| formula | symmetry | functional | result |
|---|---|---|---|
| BaLa2MnSe5 | I4/mcm | r2SCAN+rVV10 shifted to the HSE06 gap | refractive index at long wavelengths 2.71; electronic permittivity 7.33; refractive index at 589 nm 3.07; birefringence at long wavelengths 0.005; birefringence at 589 nm 0.023; onset of direct absorption at 1 per μm 2.15 eV |
| C₇H₈O₃S | P2₁2₁2₁, no. 19 | r2SCAN+rVV10 shifted to the HSE06 gap | refractive index at long wavelengths 1.77; electronic permittivity 3.13; refractive index at 589 nm 1.81; birefringence at long wavelengths 0.159; birefringence at 589 nm 0.182; Abbe number 24 |
| Na2NiSnF8 | Cmmm | r2SCAN+U shifted to the HSE06 gap | refractive index at long wavelengths 1.43; electronic permittivity 2.03; refractive index at 589 nm 1.44; birefringence at long wavelengths 0.035; birefringence at 589 nm 0.037; Abbe number 71 |
| MgSc₂HfO₆ | R3, no. 146 | r2SCAN shifted to the HSE06 gap | refractive index at long wavelengths 1.94; electronic permittivity 3.78; refractive index at 589 nm 1.98; birefringence at long wavelengths 0.055; birefringence at 589 nm 0.058; Abbe number 45 |
| MgZnPdF6 | P-31c | r2SCAN shifted to the HSE06 gap | refractive index at long wavelengths 1.56; electronic permittivity 2.44; refractive index at 589 nm 1.58; birefringence at long wavelengths 0.008; birefringence at 589 nm 0.006; Abbe number 38 |
| CsPbAsO₄ | P2₁/m, no. 11 | r2SCAN shifted to the HSE06 gap | refractive index at long wavelengths 1.78; electronic permittivity 3.18; refractive index at 589 nm 1.82; birefringence at long wavelengths 0.029; birefringence at 589 nm 0.035; Abbe number 31 |
| Bi2CuAlS5 | Cmc21 | r2SCAN shifted to the HSE06 gap | refractive index at long wavelengths 3.01; electronic permittivity 9.07; refractive index at 589 nm 3.43; birefringence at long wavelengths 0.140; birefringence at 589 nm 0.206; onset of direct absorption at 1 per μm 1.89 eV |
| Sr₃InAs₃ | Pnma, no. 62 | r2SCAN+rVV10 shifted to the HSE06 gap | refractive index at long wavelengths 2.99; electronic permittivity 8.92; refractive index at 589 nm 3.41; birefringence at long wavelengths 0.042; birefringence at 589 nm 0.216; onset of direct absorption at 1 per μm 1.23 eV |
| K₃PaTe₄ | Cmmm, no. 65 | r2SCAN+rVV10 shifted to the HSE06 gap | refractive index at long wavelengths 2.40; electronic permittivity 5.74; refractive index at 589 nm 2.95; birefringence at long wavelengths 0.276; birefringence at 589 nm 0.720; onset of direct absorption at 1 per μm 1.95 eV |
| Fr2RbYCl6 | Fm-3m | r2SCAN+rVV10 shifted to the HSE06 gap | refractive index at long wavelengths 1.64; electronic permittivity 2.69; refractive index at 589 nm 1.66; Abbe number 44; onset of direct absorption at 1 per μm 6.42 eV; theoretical onset above band gap 0.21 eV |
| K₄Y₃US₈ | R3̄m, no. 166 | r2SCAN+rVV10 shifted to the HSE06 gap | refractive index at long wavelengths 2.32; electronic permittivity 5.39; refractive index at 589 nm 1.99; birefringence at long wavelengths 0.303; birefringence at 589 nm 0.158; onset of direct absorption at 1 per μm 1.08 eV |
| Li₃At₂Cl | Imm2, no. 44 | r2SCAN+rVV10 shifted to the HSE06 gap | refractive index at long wavelengths 1.87; electronic permittivity 3.49; refractive index at 589 nm 1.92; birefringence at long wavelengths 0.008; birefringence at 589 nm 0.009; Abbe number 23 |
| C₁₈H₁₂F₄MnN₂O₆ | P1̄, no. 2 | r2SCAN+rVV10 shifted to the HSE06 gap | refractive index at long wavelengths 1.74; electronic permittivity 3.02; refractive index at 589 nm 1.78; birefringence at long wavelengths 0.282; birefringence at 589 nm 0.315; Abbe number 26 |
| Ba₂Co₂F₁₁ | P3₂, no. 145 | r2SCAN+U shifted to the HSE06 gap | refractive index at long wavelengths 1.57; electronic permittivity 2.46; refractive index at 589 nm 1.60; birefringence at long wavelengths 0.046; birefringence at 589 nm 0.056; Abbe number 29 |
| La₂MgVO₆ | R3̄, no. 148 | r2SCAN+U shifted to the HSE06 gap | refractive index at long wavelengths 2.16; electronic permittivity 4.65; refractive index at 589 nm 2.24; birefringence at long wavelengths 0.023; birefringence at 589 nm 0.007; Abbe number 12 |
| Li₂TcBr₆ | R3̄, no. 148 | r2SCAN+rVV10 shifted to the HSE06 gap | refractive index at long wavelengths 2.17; electronic permittivity 4.69; refractive index at 589 nm 2.34; birefringence at long wavelengths 0.023; birefringence at 589 nm 0.027; Abbe number 6.6 |
| Rb₃Pa₂UN₆ | C2/m, no. 12 | r2SCAN shifted to the HSE06 gap | refractive index at long wavelengths 2.29; electronic permittivity 5.24; refractive index at 589 nm 2.38; birefringence at long wavelengths 0.306; birefringence at 589 nm 0.347; Abbe number 17 |
| silver bismuth telluride | Pnma, no. 62 | r2SCAN shifted to the HSE06 gap + SOC | refractive index at long wavelengths 4.55; electronic permittivity 20.7; refractive index at 589 nm 4.43; birefringence at long wavelengths 0.476; birefringence at 589 nm 1.012; onset of direct absorption at 1 per μm 0.76 eV |
| TlPbUCl6 | P-31c | r2SCAN+U shifted to the HSE06 gap | refractive index at long wavelengths 1.85; electronic permittivity 3.41; refractive index at 589 nm 1.91; birefringence at long wavelengths 0.050; birefringence at 589 nm 0.059; Abbe number 15 |
| Rb2MnZr2Se6 | C2/m | r2SCAN+rVV10 shifted to the HSE06 gap | refractive index at long wavelengths 2.58; electronic permittivity 6.67; refractive index at 589 nm 3.26; birefringence at long wavelengths 0.369; birefringence at 589 nm 1.157; onset of direct absorption at 1 per μm 1.98 eV |
| Tl2TcBr6 | Fm-3m | r2SCAN+rVV10 shifted to the HSE06 gap | refractive index at long wavelengths 2.32; electronic permittivity 5.40; refractive index at 589 nm 2.53; onset of direct absorption at 1 per μm 2.74 eV; theoretical onset above band gap 0.30 eV; onset of direct absorption at 10 per μm 2.83 eV |
| FrPb₂F₅ | I4/mmm, no. 139 | r2SCAN shifted to the HSE06 gap + SOC | refractive index at long wavelengths 1.85; electronic permittivity 3.41; refractive index at 589 nm 1.89; birefringence at long wavelengths 0.067; birefringence at 589 nm 0.080; Abbe number 24 |
| HgGa₂Br₈ | C2/m, no. 12 | r2SCAN+rVV10 shifted to the HSE06 gap | refractive index at long wavelengths 1.96; electronic permittivity 3.83; refractive index at 589 nm 2.03; birefringence at long wavelengths 0.088; birefringence at 589 nm 0.100; Abbe number 17 |
| LuBi₃O₆ | R3̄, no. 148 | r2SCAN shifted to the HSE06 gap + SOC | refractive index at long wavelengths 2.32; electronic permittivity 5.39; refractive index at 589 nm 2.45; birefringence at long wavelengths 0.084; birefringence at 589 nm 0.134; Abbe number 12 |